DFT results

clean Si(100)-p(2×2) with buckled dimers, surface Si atom (bonded to 3 Si, and to O of the adsorbate; 0.4 Å below the adsorbate-free surface's top heavy atom) beside reacted CF3COOH (split into C2F3O2 (on Si) and H (on Si)), coverage 0.85 per nm²
functional: r2SCAN ΔSCF on r2SCAN+rVV10 geometries
remark: other products may be lower
core-level Si 2p3/2 binding energy (from the vacuum level of the adsorbate-free surface, calibrated to one measured line): 104.85 eV
core-level Si 2p3/2 binding-energy shift (relative to the substrate's own line): 0.60 eV
initial-state part of the Si 2p3/2 shift (relative to the substrate's own line): 0.44 eV
final-state (screening) part of the Si 2p3/2 shift (relative to the substrate's own line): 0.16 eV